First-principles data

| compound | symmetry | theory | result |
|---|---|---|---|
| PbCdTe2 | Imma | PET-MAD-S 1.6 (machine-learned potential) | average volume per atom 31.6 Å^3/atom |
| SnGe3Se4 | Pm | rev-vdW-DF2 | a-axis length 4.418 angstrom; unit cell dimension b 3.964 angstrom; c 11.21 angstrom; crystal density 5.518 g cm⁻³; mean NN distance 2.615 angstrom; interaxial angle β in the conventional cell 90.46 deg |